fluorine substituting for oxygen in amorphous InGaZnO₄ with a low density of 5.24 g/cm³, O site, first coordination shell in the undefected structure: 2 Ga (1.86, 1.88 Å) + 1 Zn (2.04 Å) / DD-PBE0 (remark: a learned potential made the glass; not checked against measurements; one site in one model) / reaction energy of filling the O vacancy (negative if favourable) (from ½F2, charge 0 when empty and +1 when filled, Fermi level at the conduction band minimum) -4.33 eV / reaction energy of filling the O vacancy (negative if favourable) (from ½F2, charge +2 when empty and +1 when filled, Fermi level at the conduction band minimum) -4.89 eV